Computed values

WC run on MgPb (P63/mmc), keeping the PtPb lattice finished: density of electronic states g(E) within roughly 0.2 eV on either side of the Fermi level = 0.428 states/eV per atom, average electron speed at the Fermi level = 8.661 10⁵ m/s
GGA-PBE run on ordered Hf0.5Zr0.5N (P-6m2) finished: volume per atom = 11.9 Å3/atom